formula  space group  functional  K_0 [GPa]
La2BiS  R-3m  r2SCAN+rVV10  67